α-quartz SiO2 (P3221), interstitial Ir, net spin 0 μB at charge -1 and 1 μB at charge -2, in a metastable form at charge -2 by HISS (remark: such values missed their lab check) → relaxation energy (charge -1, from the geometry of charge -2) 1.67 eV